Computed values

Calculations on an O atom (bonded to 4 In; 2.66 Å from the defect) at an O vacancy holding one H (charge +1; as H on metal; the missing O was bonded to 4 In; nearest metals In at 2.0 Å, In at 2.1 Å, In at 2.2 Å, In at 2.8 Å and In at 3.7 Å) in amorphous In-Ga-Zn oxide (In:Ga:Zn = 4:1:1) with LAK on r²SCAN geometries (remark: such values missed their lab check; a learned potential made the glass) yield a ¹⁷O C_Q of -2.88 MHz.
With B2GP-PLYP-D3(BJ)//ωB97X-D3(BJ), we obtain for the polar dissociation of an isolated MoSF$_4$ molecule to MoF$_4$⁺ and S⁻ by electron impact (remark: not checked against measurements) a reaction threshold energy from thermochemistry at 0 K of 11.57 eV.
With HSE06 on r²SCAN geometries, we obtain for an In atom (bonded to 6 O; 3.49 Å from the defect) at an O vacancy holding one H (charge -1; as H on metal; the missing O was bonded to 2 In and 1 Ga; nearest metals In at 1.9 Å, In at 2.1 Å, Ga at 2.9 Å, In at 3.1 Å and Ga at 3.2 Å) in amorphous multicomponent oxide with In, Ga and Zn cations in a mole ratio of 4:2:3 (remark: such values missed their lab check, which had only other elements; a learned potential made the glass; it may ionize in a larger cell; metals trap two of the electrons, and in HSE06 such forms are almost never as stable as charge +1; includes a lasting rearrangement of the glass) an indium-115 quadrupolar coupling C_Q of -124 MHz.
Calculations on wurtzite-structure AlN containing 16.7 at.% zinc and 16.7 at.% germanium relative to total cations (zero stress, one Al$_{32}$Zn$_8$Ge$_8$N$_{48}$ special quasirandom structure (SQS)) with LDA (remark: the same calculation in r2SCAN+rVV10 missed its lab check) yield a kt2 (electromechanical coupling) of 4.2 %.
With PBEsol ΔSCF on r²SCAN+rVV10 geometries, we obtain for a surface Si atom (bonded to 3 Si, and to O of the adsorbate; 0.3 Å below the adsorbate-free surface's top heavy atom) beside reacted CF3COOH (split into C2F3O2 (on Si) and H (on Si)) on Si(100)-p(2×2) (clean, buckled dimers) (areal coverage of 0.85 per square nanometer) (remark: other products may be lower) a BE(Si 2p3/2) relative to E$_{vac}$ of the surface prior to adsorption (single-line experimental calibration) of 105.18 eV and a Si 2p3/2 chemical shift referenced to the substrate's own Si 2p3/2 line of 0.84 eV.
Calculations on O interstitial in 3:1:1 (In:Ga:Zn) amorphous In-Ga-Zn oxide (at a site where it rests at charge 0 as a peroxide ion, with O bonded to In at 2.16 Å, In at 2.26 Å, In at 2.42 Å, and O bonded to In at 2.23 Å, In at 2.30 Å, In at 2.35 Å, Fermi level at the conduction band minimum, against ½O2) with r2SCAN (remark: a learned potential made the glass; not checked against measurements, and a related check on crystals missed; one site in one model) yield an E^f (q = 0) of 0.54 eV and an E^f (q = -2) of 0.02 eV.
Calculations on a 3-layer stack of InSe in AbbA BaaB AbbA stacking (sites lettered from the bottom, anions in capitals) with r²SCAN+rVV10 (remark: not checked against measurements) yield a layer 2 contribution to the CBM (layers counted from the bottom) of 40 % and a layer 3 contribution to the CBM (layers counted from the bottom) of 30 %.
Calculations on Se-site Sb in alpha-arsenic selenide (4e Wyckoff site, 2 As neighbours, mean distance 2.45 Å) with HSE06 (remark: a charge may not be stable; not checked against measurements) yield a transition level (1+/3+) above E$_v$ of 0.06 eV and a transition level (1+/3+) below E$_c$ of 2.00 eV.
With r²SCAN+rVV10, we obtain for HNMe2 adsorbed on α-quartz SiO2(0001) with 9.7 geminal silanols per nm² (not dissociated, surface concentration 0.70E14 cm-2) a slab deformation energy of 2.03 eV, a deformation energy of the adsorbate of 0.05 eV, an interaction energy of adsorbate and substrate frozen in their adsorbed geometries of -2.89 eV and a ΔE$_c$,nl on adsorption (nonlocal dispersion term) of -0.19 eV.
Calculations on the reaction O-H* + Hf(NO3)4 → O-Hf(NO3)3* + HNO3 on amorphous Ta2O5 with 4.7 OH per nm² (1.27 nm² cell) with optB88-vdW//r²SCAN+rVV10 (remark: r2SCAN+rVV10 missed its lab check on barriers; one patch of a glass that a learned potential made; the saddle may be that of another motion; the slab has a lower form) yield an activation energy from the adsorbed state of 1.24 eV and a transition-state energy referenced to the reactants at infinite separation of -1.19 eV.
With r²SCAN+rVV10, we obtain for Y-doped wurtzite AlN with Y on 16.7% of cation sites ((0001) thin film, in-plane biaxial strain +3%, one Al$_{40}$Y$_8$N$_{48}$ quasirandom supercell, homogeneous ferroelectric switching along the path through the planar h-BN-like configuration) a volume per cation at the transition state of 21.41 Å³, a c/a (TS) of 1.351 and a computed energy band gap (at the transition state) of 2.5 eV.
With HSE06, we obtain for N_O in amorphous In-Ga-Zn-O (In:Ga:Zn = 1:4:1) (site: O, original bonds: O–Ga 1.83 Å, O–Ga 1.92 Å, O–Ga 2.15 Å) (remark: a learned potential made the glass; not checked against measurements, and a related check on crystals missed; a single hole may be bound too weakly; one site in one model) an acceptor level (1−/0) below E$_c$ of 1.31 eV and an acceptor level (1−/0) above E$_v$ of 1.67 eV.